Computed values

With r2SCAN+rVV10 on rescaled r2SCAN geometries, we obtain for an interstitial P atom (P_i) in Ru2Al3 [I4/mmm] (under 1 bar of P2, if no compound forms) (remark: not checked against measurements) a log₁₀ solubility of P (P/host atomic ratio) at 100 °C of -26.4, a log₁₀ solubility of P (P/host atomic ratio) at 400 °C of -17.1 and a log₁₀ solubility of P (P/host atomic ratio) at 800 °C of -12.7.
Calculations on interstitial P in HfN [Fm-3m] (P takes a site of N and pushes that atom out, under 1 bar of P2, if no compound forms) with r2SCAN (remark: not checked against measurements; the small cell strains the interstitial, raising its energy) yield a log₁₀ solubility of P (P/host atomic ratio) at 100 °C of -76.0, a log₁₀ solubility of P (P/host atomic ratio) at 400 °C of -44.2 and a log₁₀ solubility of P (P/host atomic ratio) at 800 °C of -29.4.